First-principles data

HSE06 ΔSCF on r²SCAN geometries predicts that an O atom (of a hydroxyl; neighbours Ga at 1.92 Å (which has 4 O), Zn at 2.05 Å (4 O), Zn at 2.16 Å (4 O); H at 1.005 Å; 1.01 Å from the defect) at an O vacancy holding two H (charge +2; as one H on metal and a hydroxyl; the missing O was bonded to 4 Zn; nearest metals Zn at 1.8 Å, Zn at 2.1 Å, Zn at 2.7 Å, Zn at 2.9 Å and Ga at 3.5 Å) in amorphous In-Ga-Zn-O (In:Ga:Zn = 1:3:6) (remark: a learned potential made the glass; without the cell's charged background, about 0.2 eV higher per unit of positive charge) has an O 1s XPS binding energy shift vs. the mean over O atoms in the defect-free film of 2.10 eV.

LAK ΔSCF on r²SCAN geometries gives an O atom (neighbours Zn at 1.90 Å (which has 3 O), Zn at 1.95 Å (4 O), Zn at 1.98 Å (4 O), Zn at 2.09 Å (4 O); 2.61 Å from the defect) at an O vacancy (charge +2; the missing O was bonded to 2 In and 2 Zn; nearest metals Zn at 2.1 Å, In at 2.2 Å, In at 2.6 Å, Zn at 2.8 Å and Zn at 3.1 Å) in amorphous In-Ga-Zn-O (In:Ga:Zn = 5:1:6) (remark: not checked against measurements; a learned potential made the glass; without the cell's charged background, about 0.2 eV higher per unit of positive charge) an O 1s XPS binding energy shift vs. the mean over O atoms in the defect-free film of 0.82 eV.

r²SCAN ΔSCF on HSE06 geometries gives an O atom (bonded to 1 Si at 1.67 Å, 1 Zn at 1.89 Å and 1 In at 2.08 Å; 2.6 Å from the defect's centre; 0.5 Å into the amorphous SiO2 from the interface) at an O vacancy with added 2 F (charge 0; 1.8 Å into the amorphous SiO2 from the interface) in a stack of amorphous SiO2 on amorphous InGaZnO4 (model 2) (remark: atoms' shifts narrowly missed their lab check; one small model of the interface; includes this model's interface dipole) an O 1s BE shift (reference: mean peak position inside the amorphous InGaZnO4, defect absent) of 0.57 eV.

LAK ΔSCF on r²SCAN geometries gives an O atom (neighbours Zn at 1.90 Å (which has 4 O), Zn at 1.92 Å (4 O), Zn at 1.93 Å (4 O), In at 2.58 Å (6 O); 2.68 Å from the defect) at interstitial H (charge -1; as H on metal; nearest metals Zn at 1.7 Å, In at 2.0 Å, Zn at 2.8 Å, In at 3.3 Å and Zn at 3.4 Å) in amorphous In-Ga-Zn oxide (In:Ga:Zn = 1:1:4) (remark: not checked against measurements; a learned potential made the glass; usually not the lowest form at this charge; without the cell's charged background, about 0.2 eV higher per unit of positive charge) an O 1s XPS binding energy shift vs. the mean over O atoms in the defect-free film of -0.38 eV.

HSE06 ΔSCF gives an O atom (bonded to 3 Al at 1.70 to 1.93 Å; 5.0 Å from the defect's centre; 5.2 Å into the amorphous Al2O3 from the interface) at an O vacancy (charge 0; 0.8 Å into the amorphous Al2O3 from the interface) in a stack of Al2O3 on cation-terminated In0.5Ga0.5As(001) (remark: atoms' shifts narrowly missed their lab check; one small model of the interface; the alloy is an ordered stand-in; atoms move off their sites) an O 1s BE shift (reference: mean peak position inside the amorphous Al2O3, defect absent) of -0.27 eV.

PBEsol ΔSCF on r²SCAN geometries gives a S_O-La_Hf pair in monoclinic hafnium(IV) oxide (charge -1, on the O site with 3 Hf at 2.04 to 2.14 Å, atom: O with 2 Hf at 1.97 to 2.09 Å and 1 La at 2.25 Å, 2.2 Å from the defect) (remark: such values missed their lab check) an O 1s binding energy shift with respect to the corresponding site in the pristine bulk of -0.52 eV and an O 1s core-level binding energy shift relative to the average over O sites in the perfect crystal of -0.76 eV.

PBEsol ΔSCF on HSE06 geometries predicts that an O atom (bonded to 4 Hf at 2.17 to 2.24 Å; 3.1 Å from the defect's centre; 2.6 Å into the monoclinic HfO2 from the interface) at an O vacancy (charge -1; spin moment 1 μB; 0.8 Å into the monoclinic HfO2 from the interface) in a stack of monoclinic HfO2(001)/amorphous SiO2 stack (remark: atoms' shifts narrowly missed their lab check; one small model of the interface; the mean of any spin-split line) has an O 1s core-level shift relative to the mean binding energy inside the defect-free monoclinic HfO2 of -0.24 eV.

r²SCAN ΔSCF predicts that an O atom (neighbours Ga at 1.84 Å (which has 4 O), Zn at 1.95 Å (4 O), In at 2.04 Å (5 O); 2.58 Å from the defect) at interstitial H (charge -1; as H on metal; nearest metals Zn at 1.7 Å, Ga at 1.7 Å, Zn at 2.6 Å, Ga at 3.2 Å and In at 3.3 Å) in amorphous In-Ga-Zn oxide (In:Ga:Zn = 1:1:2) (remark: not checked against measurements; a learned potential made the glass; usually not the lowest form at this charge; includes a lasting rearrangement of the glass; without the cell's charged background, about 0.2 eV higher per unit of positive charge) has an O 1s XPS binding energy shift vs. the mean over O atoms in the defect-free film of -0.83 eV.

LAK ΔSCF on r²SCAN geometries gives an O atom (bonded to 1 Al at 1.90 Å and 2 Hf at 2.00 to 2.12 Å; 2.7 Å from the defect's centre; 1.9 Å into the monoclinic HfO2(001) from the electrode's outer plane) at a Ti vacancy (in the electrode's outer plane) in a stack of Ti3AlC(001)/m-HfO2(001)/Ti3AlC(001) stack (remark: atoms' shifts narrowly missed their lab check; one small model of the interface; atoms move off their sites; the stack's own moments are left out; the shift's zero is unsure by a few tenths of an eV) an O 1s XPS chemical shift relative to the average binding energy 3–5.5 Å from the metal electrode in defect-free monoclinic HfO2(001) of -0.48 eV.

r²SCAN ΔSCF on r²SCAN+rVV10 geometries gives a surface O atom (bonded to 5 La; 3.4 Å below the adsorbate-free surface's top heavy atom) beside the adsorbed product of the step O-H* + O-AlMe2* → (O)2AlMe* + CH4 (earlier: AlMe3 monomer binds at O-H and loses Me as CH4) on hydroxylated hexagonal La2O3(0001), with 10.0 OH per nm² (coverage 0.83 per nm²) (remark: its lab check passed, but had no case like this; one of several forms of this termination; the surface is metastable, as it has a lower form; the substrate's O line converged slowly; the product may have lower forms; a little less sure, as it converged slowly) a binding energy offset of the oxygen 1s photoemission peak from the substrate's own peak of -0.45 eV and an O 1s XPS shift due to final-state effects, measured from the substrate's own peak of -0.16 eV.

r²SCAN ΔSCF on HSE06 geometries predicts that an O atom (bonded to 1 Si at 1.66 Å and 2 Hf at 2.11 to 2.28 Å; 4.7 Å from the defect's centre; 0.4 Å into the amorphous SiO2 from the SiO2/HfO2 interface nearest the channel's upper face) at an O vacancy (charge 0; 0.5 Å into the amorphous SiO2 from the SiO2/HfO2 interface nearest the channel's upper face) in a stack of HfO2/SiO2/(001) Si heterostructure (remark: atoms' shifts narrowly missed their lab check; one small model of the interface; a final state kept from drawing electrons into an empty level) has an O 1s binding energy shift with respect to the same atom without the defect of 1.17 eV.

PBEsol ΔSCF on HSE06 geometries gives an O atom (bonded to 2 Si at 1.60 to 1.72 Å with an angle of 149°; 2.4 Å from the defect's centre; 0.2 Å into the Si from the interface) at interstitial H (charge -1; 0.1 Å into the amorphous Si4O5N2 from the interface) in a stack of Si4O5N2 on (001) silicon (remark: atoms' shifts narrowly missed their lab check; one small model of the interface; includes this model's interface dipole) an O 1s BE shift (reference: mean peak position inside the amorphous Si4O5N2, defect absent) of -1.44 eV, an initial-state O 1s CLS vs. the mean line of the defect-free a-Si4O5N2 interior of -0.45 eV and a final-state shift ΔE_FS(O 1s) vs. the mean line inside a-Si4O5N2 without the defect of -0.99 eV.

r²SCAN ΔSCF on r²SCAN+rVV10 geometries predicts that an O atom (in C4H12O4Ti; bonded to C and Ti, and to Si of the surface) of reacted Ti(OMe)4 (turned into C4H13O5Ti (with OH from the slab, on Si)) on (2×1)-reconstructed Si(100) surface with one Si–OH and one Si–H per dimer, all Si–OH on the same side of the row (θ = 0.85 nm⁻²) (remark: not checked against measurements; the surface is metastable, as it has a lower form; other products may be lower) has a core-level O 1s binding-energy shift (relative to O bonded to C and Ti in gaseous Ti(OMe)4) of 0.13 eV, an initial-state part of the O 1s shift (relative to O bonded to C and Ti in gaseous Ti(OMe)4) of 1.54 eV and a final-state (screening) part of the O 1s shift (relative to O bonded to C and Ti in gaseous Ti(OMe)4) of -1.41 eV.

HSE06 ΔSCF on r²SCAN geometries gives an O atom (neighbours Ga at 1.86 Å (which has 5 O), Ga at 1.87 Å (4 O), Ga at 1.93 Å (5 O)) in amorphous In-Ga-Zn-O (In:Ga:Zn = 2:3:1) (quenched structure 4, no defects) (remark: not checked against measurements; a learned potential made the glass) an O 1s XPS binding energy shift vs. the mean over O atoms in the defect-free film of 0.91 eV.

LAK ΔSCF on r²SCAN geometries predicts that an O atom (bonded to 1 Si at 1.60 Å and 1 Ta at 1.88 Å with an angle of 176°; 3.1 Å from the defect's centre; 1.8 Å into the amorphous SiO2 from the electrode's outer plane) at O on N's site (in the electrode's outer plane) in a stack of amorphous SiO2 capacitor with TaN(001) electrodes and 4.0 excess O atoms per nm² (remark: atoms' shifts narrowly missed their lab check; one small model of the interface; the shift's zero is unsure by a few tenths of an eV) has an O 1s core-level shift relative to the mean binding energy 3 to 5.5 Å from the metal in defect-free amorphous SiO2 of -1.57 eV.

PBEsol ΔSCF on HSE06 geometries gives an O atom (bonded to 1 C at 1.44 Å and 1 Al at 1.75 Å with an angle of 138°; 2.4 Å from the defect's centre; 0.5 Å into the amorphous Al2O3 from the interface at the C face (000-1) of 4H-SiC) at an O vacancy (charge -1; spin moment 1 μB; 1.8 Å into the amorphous Al2O3 from the interface at the C face (000-1) of 4H-SiC) in a stack of Al2O3/4H-SiC(0001) (remark: atoms' shifts narrowly missed their lab check; one small model of the interface; the mean of any spin-split line) an O 1s binding energy shift with respect to the same atom without the defect of -0.29 eV.

PBEsol ΔSCF on r²SCAN geometries predicts that Cu on Y's site in cubic Y2O3 (Ia-3) (charge -2, on the Y site with 6 O at 2.25 to 2.33 Å, atom: O with 3 Y at 2.13 to 2.22 Å, 2.6 Å from the defect) (remark: such values missed their lab check) has a binding-energy shift of the O 1s photoemission peak from its position in the defect-free material of -1.24 eV.

r²SCAN ΔSCF gives Ca on La's site next to F on O's site in rhombohedral LaAlO3 (R-3c) (charge 0, atom: O with 2 Al at 1.88 to 1.89 Å, 1 Ca at 2.52 Å and 3 La at 2.56 to 2.78 Å, 2.5 Å from the defect) (remark: such values missed their lab check) a binding-energy shift of the O 1s photoemission peak from its position in the defect-free material of -0.07 eV, an O 1s initial-state CLS vs. defect-free bulk of -0.14 eV and a final-state relaxation contribution to the O 1s BE shift from the perfect-lattice value of 0.07 eV.

r²SCAN ΔSCF gives a Sc_Hf-N_O pair in hafnium zirconate (Pc) (polar orthorhombic phase, Hf and Zr in alternate (001) planes, charge 0, on the O site with 2 Hf at 2.04 to 2.13 Å and 1 Zr at 2.17 Å, atom: O with 1 N at 1.52 Å, 1 Sc at 2.02 Å and 1 Zr at 2.13 Å, 1.5 Å from the defect) (remark: such values missed their lab check) an O 1s binding energy shift with respect to the corresponding site in the pristine bulk of 1.47 eV, an O 1s core-level binding energy shift relative to the average over O sites in the perfect crystal of 1.25 eV, an O 1s BE shift due to initial-state effects, relative to the same lattice site in the pristine bulk of 1.54 eV and a ΔE_B(O 1s) due to final-state effects (vs. the same site in the pristine host) of -0.07 eV.

r²SCAN ΔSCF predicts that an O atom (neighbours Ga at 1.83 Å (which has 3 O), Ga at 1.98 Å (5 O), Ga at 2.07 Å (5 O); 2.87 Å from the defect) at an O vacancy (charge 0; the missing O was bonded to 2 Ga and 1 Zn; nearest metals Ga at 1.5 Å, Ga at 1.6 Å, Zn at 1.6 Å, Zn at 3.7 Å and Ga at 3.8 Å) in amorphous ternary oxide containing gallium and zinc in a mole ratio of 2 to 1 (remark: not checked against measurements; a learned potential made the glass) has an O 1s XPS binding energy shift vs. the mean over O atoms in the defect-free film of -0.73 eV.

HSE06 ΔSCF on r²SCAN geometries predicts that an O atom (neighbours Zn at 2.01 Å (which has 4 O), Zn at 2.04 Å (5 O), In at 2.16 Å (6 O), In at 2.17 Å (5 O)) in amorphous ternary oxide containing indium and zinc in a mole ratio of 1 to 2 (quenched structure 6, no defects) (remark: not checked against measurements; a learned potential made the glass) has an O 1s XPS binding energy shift vs. the mean over O atoms in the defect-free film of -0.22 eV.

r²SCAN ΔSCF on r²SCAN+rVV10 geometries predicts that an O atom (in C4H12NOSi; bonded to H and Si; accepting an H bond from O, donating an H bond to O) of the adsorbed product of the step O-SiH2(NHtBu)* + OH → O-SiH(NHtBu)(OH)* + H (earlier: SiH2(NHtBu)2 binds at O-H and loses NHtBu as tBuNH2) on α-cristobalite SiO2(101) with 4.9 single silanols per nm² (coverage 0.61 per nm²) (remark: not checked against measurements; the product may have lower forms) has an O 1s BE shift from O with 2 bonded H neighbors in H2O vapor of -1.88 eV, an initial-state component of the O 1s binding energy shift with respect to O coordinated by 2 H atoms in gaseous H2O of 0.37 eV and a screening contribution to the O 1s binding energy shift with respect to O bound to 2 H atoms in gaseous H2O of -2.25 eV.

LAK ΔSCF on r²SCAN geometries predicts that an O atom (bonded to 4 Al at 1.84 to 2.08 Å; 2.5 Å from the defect's centre; 4.4 Å into the amorphous Al2O3 from the electrode's outer plane) at an O vacancy (3.7 Å into the amorphous Al2O3 from the electrode's outer plane) in a stack of amorphous Al2O3 between Mo(110) electrodes with 6.2 more O per nm² (remark: atoms' shifts narrowly missed their lab check; one small model of the interface; the stack has a lower, rebuilt form; the shift's zero is unsure by a few tenths of an eV) has an O 1s core-level shift relative to the mean binding energy 3 to 5.5 Å from the metal in defect-free amorphous Al2O3 of 1.21 eV.

r²SCAN ΔSCF gives the O atom (of those within 4 Å) whose 1s level changes most at an O vacancy holding one H (charge +1) in amorphous Ga2O3 (remark: not checked against measurements; a learned potential made the glass; without the cell's charged background, about 0.2 eV higher per unit of positive charge; some sites include a lasting rearrangement of the glass) an O 1s XPS binding-energy shift from the element's mean in the defect-free film (24-site average) of 0.39 eV, a ΔBE(O 1s) relative to the O mean in the defect-free film (min of 24 sites) of -1.04 eV and a maximum ΔE_B(O 1s) over 24 sites, referenced to the mean for O in the defect-free film of 1.18 eV.

r²SCAN ΔSCF on HSE06 geometries gives an O atom (bonded to 2 Ga at 1.81 to 1.82 Å with an angle of 110°; 3.7 Å from the defect's centre; 4.4 Å into the amorphous InGaZnO4 from the interface) at a Ga vacancy with added 2 H (charge -1; 4.0 Å into the amorphous InGaZnO4 from the interface) in a stack of amorphous HfO2 on amorphous InGaZnO4 (remark: atoms' shifts narrowly missed their lab check; one small model of the interface; includes a wider rearrangement of the stack; the passivant doesn't stay bonded at the defect) an O 1s BE shift (reference: mean peak position inside the amorphous InGaZnO4, defect absent) of -0.28 eV.

PBEsol ΔSCF on HSE06 geometries gives an O atom (bonded to 1 Ga at 1.82 Å, 1 Zn at 1.87 Å and 1 In at 2.11 Å; 3.9 Å from the defect's centre; 4.3 Å into the amorphous InGaZn4O7 from the interface) at C on O's site with added H (charge -1; 1.6 Å into the amorphous InGaZn4O7 from the interface) in a stack of a-Al2O3/a-InGaZn4O7 stack (remark: atoms' shifts narrowly missed their lab check; one small model of the interface) an O 1s binding energy shift with respect to the same atom without the defect of -0.23 eV, an initial-state O 1s binding energy shift relative to the same atom in the defect-free structure of -0.23 eV and a ΔE_B^final(O 1s), screening term only, vs. the same atom without the defect of 0.00 eV.

LAK ΔSCF on r²SCAN geometries gives an O atom (neighbours Ga at 1.88 Å (which has 4 O), Ga at 1.92 Å (4 O), In at 2.21 Å (5 O), In at 2.38 Å (5 O); 2.46 Å from the defect) at an O vacancy holding one H (charge +1; as H on metal; the missing O was bonded to 1 In, 2 Ga and 1 Zn; nearest metals Ga at 1.9 Å, In at 2.4 Å, Zn at 2.5 Å, Ga at 2.6 Å and Ga at 3.5 Å) in amorphous In-Ga-Zn-O (In:Ga:Zn = 3:2:1) (remark: not checked against measurements; a learned potential made the glass; without the cell's charged background, about 0.2 eV higher per unit of positive charge) an O 1s XPS binding energy shift vs. the mean over O atoms in the defect-free film of 1.34 eV.

LAK ΔSCF on r²SCAN geometries gives an O atom (neighbours Zn at 1.94 Å (which has 4 O), Ga at 2.01 Å (5 O), Zn at 2.12 Å (4 O), In at 2.33 Å (6 O); 3.14 Å from the defect) at an O vacancy (charge +2; the missing O was bonded to 2 Ga and 2 Zn; nearest metals Ga at 1.9 Å, Zn at 2.4 Å, Ga at 2.4 Å, Zn at 2.5 Å and Zn at 3.6 Å) in amorphous In-Ga-Zn-O (In:Ga:Zn = 2:1:3) (remark: not checked against measurements; a learned potential made the glass; includes a lasting rearrangement of the glass; without the cell's charged background, about 0.2 eV higher per unit of positive charge) an O 1s XPS binding energy shift vs. the mean over O atoms in the defect-free film of 0.35 eV.

HSE06 ΔSCF on r²SCAN+rVV10 geometries gives an O atom (bonded to H and C, and to Zn of the surface; accepting an H bond from O, donating an H bond to O) of intact adsorbed acetylacetone (enol) on hydroxyl-terminated wurtzite ZnO(0001) with bridging OH at a surface density of 5.6 nm⁻² (θ = 0.92 nm⁻²) (remark: not checked against measurements; the slab has an unscreened polarization field; at best metastable, as a reacted form is lower; a bond of the surface opens) an O 1s binding energy shift referenced to the O bonded to H and C in gas-phase Hacac of -3.16 eV.

LAK ΔSCF on r²SCAN geometries gives an O atom (of a hydroxyl; neighbours Ga at 1.91 Å (which has 5 O), Ga at 1.99 Å (5 O); H at 0.989 Å; 0.99 Å from the defect) at interstitial H (charge -1; as a hydroxyl; nearest metals In at 2.4 Å, Ga at 2.4 Å, Ga at 2.5 Å, Ga at 2.8 Å and Ga at 3.1 Å) in amorphous In-Ga oxide (In:Ga = 1:1) (remark: a learned potential made the glass; it may ionize in a larger cell; metals trap two of the electrons, and in HSE06 such forms are almost never as stable as charge +1; without the cell's charged background, about 0.2 eV higher per unit of positive charge) an O 1s XPS binding energy shift vs. the mean over O atoms in the defect-free film of 1.23 eV.

r²SCAN ΔSCF on HSE06 geometries predicts that an O atom (bonded to 1 Si at 1.66 Å and 2 Ga at 1.93 to 2.02 Å; 2.9 Å from the defect's centre; 0.6 Å into the amorphous SiO2 from the interface at the Ga face (0001) of GaN) at an N vacancy with added F (charge +2; 1.4 Å into the GaN from the interface at the Ga face (0001) of GaN) in a stack of SiO2/GaN structure with polar interfaces (remark: atoms' shifts narrowly missed their lab check; one small model of the interface) has an O 1s binding energy shift with respect to the same atom without the defect of 1.38 eV.

PBEsol ΔSCF on r²SCAN geometries predicts that Ga on Mg's site next to a vacancy of O in MgO (Fm-3m) (charge -1, atom: O with 5 Mg at 1.96 to 2.09 Å and 1 Ga at 2.49 Å, 2.5 Å from the defect) (remark: such values missed their lab check; less sure, as charge may have moved towards the hole) has a binding-energy shift of the O 1s photoemission peak from its position in the defect-free material of -1.35 eV.